DFT results

At the PET-MAD-S 1.6 (machine-learned potential) level, Ga2AlSbAs2 [C222] shows an atomic volume of 20.3 A^3/atom. At the DFT (r2SCAN) level, CaGeIn [C2/m] shows a ρ of 5.139 g/cm³, a ⟨d_NN⟩ of 2.888 Å, a unit cell dimension a of 11.23 Å, a cell length b of 4.331 Å, a unit-cell edge length c of 7.345 Å and a cell angle beta (conventional cell) of 124.6 degrees. According to DFT (LDA), Cl4GaSeTa [C2] has a formation energy of -1.14 eV per atom. At the hybrid DFT (HSE06) level, N3Ti4 [Cmmm] (uniaxially strained by -2.25% along [010], zero transverse strain) shows a theoretical electronic band gap of 0.00 eV.